Al2ZrN2 in R-3m, rhombohedral by r²SCAN+D3(BJ) (remark: without LO-TO splitting) => maximum zone-center phonon frequency (no LO-TO splitting) 568 cm-1
TiPtCu in P-6m2 by HSE06 => electronic DOS in a window of about ±0.2 eV centered on the Fermi energy 0.736 states/eV per atom, Fermi velocity averaged over the Fermi surface 5.173 10⁵ m/s, VRH shear modulus G 30.63 GPa, Young's modulus (Voigt–Reuss–Hill average) 87.16 GPa, c11 270.4 GPa, c12 215.7 GPa